Computed values

1. Cr2(PO4)3 (R-3): HSE06 theoretical min. direct gap 0.64 eV
2. LaCu2Zn9 (I41/amd): r2SCAN V$_{zz}$(La) -1.04 ×10²¹ V/m², η of the EFG at La 0.00, La quadrupolar coupling magnitude 5.19 MHz, highest NQR transition frequency for La 1.11 MHz, V$_{zz}$(Cu) 1.85 ×10²¹ V/m², η of the EFG at Cu 0.46